Calculated properties

formula, symmetry, system, functional, result, measured
GaCa₃N, #221, -, r2SCAN, bulk modulus 55 GPa, -
HfGeBr4Cl2, P1, -, "Meep, on r2SCAN with the gap of HSE06", wire-grid extinction ratio at 193 nm 39.5 dB; wire-grid transmittance at 193 nm 29 %, -
ordered ScGa₀.₅Al₀.₅(211), #225, -, r2SCAN+rVV10, surface energy 1.5 J/m², -
zeta-Ta4C3, R-3m, -, r2SCAN, net moment 0.0 μB per atom, -
Zr₂O, #162, spin-orbit: if heavy, "phonons alone in r2SCAN, at 300 K", "phonon-limited resistivity at 300 K in r2SCAN, with any correction for spin-orbit coupling 45.50 μΩ cm; mean free path of electrons at 300 K in r2SCAN, with any correction for spin-orbit coupling 6.5 nm", -
ZnGeAs₂, #115, -, r2SCAN+rVV10, shear modulus 43 GPa; Young's modulus 107 GPa, -
Cu₂Mg₂Ca₃As₄, #164, -, r2SCAN, density 4.23 g/cm³; energy above competing phases 10 meV/atom; cohesive energy 3.65 eV/atom, -
TlBiTe2, P63/mmc, -, r2SCAN+rVV10, density 7.95 g/cm³; energy above competing phases 10 meV/atom; cohesive energy 2.81 eV/atom, "TlBiTe2 (rhombohedral, R-3m): density = 8.06 g/cm³ (experimental density)"
zinc blende BeS, #216, -, "r2SCAN's bands and phonons, by Fröhlich's formula", "Fröhlich coupling α of the more strongly coupled carrier, with r2SCAN's phonons 0.7", -
Ir₂SrO₆, #162, -, r2SCAN, calculated band gap 0.3 eV, -
In₃Se₄, #166, -, r2SCAN, phonon-limited resistivity at 300 K along the best direction 70.63 μΩ cm, -
Mg₃Cs₄Br₄Cl₆, #64, -, r2SCAN, volume 32 Å³ per atom, -